the reaction PhEt* + O* → cyclo[C(CHCH3)CHCHCHCHCH]* + OH* on Ru(10-11), PhEt: ethylbenzene
functional: r2SCAN+rVV10//rev-vdW-DF2
remark: not checked against measurements
surface reaction energy ΔE, each adsorbate in its own cell: -0.09 eV

clean Mo(110) surface, reaction Al(iBu)3 → Al(iBu)2* + iBu* (Al(iBu)3 = triisobutylaluminium), surface cell area 1.54 nm²
functional: optB88-vdW//r2SCAN+rVV10
remark: not checked against measurements
reaction energy to the adsorbed products, relative to the separated reactants: -3.15 eV

amorphous SiO2 with 4.1 OH/nm², reaction [C2H3O2]* + Hf(MeCp)2Me(OMe) → Me* + [C2H3O2]Hf(MeCp)2(OMe) (Hf(MeCp)2Me(OMe) = methoxo(methyl)bis(methylcyclopentadienyl)hafnium) at a full inhibitor layer of acetic acid (bound by AcOH + OH* → C2H3O2* + H2O; 3.4 per nm²), less one molecule per cell,, surface cell area 1.45 nm²
functional: HSE06-D3(BJ)//r2SCAN+rVV10
remark: not checked against measurements; one patch of a glass that a learned potential made; the separated products may be too high; the slab has a lower form
ΔE_rxn (separated reactants → separated products): -0.61 eV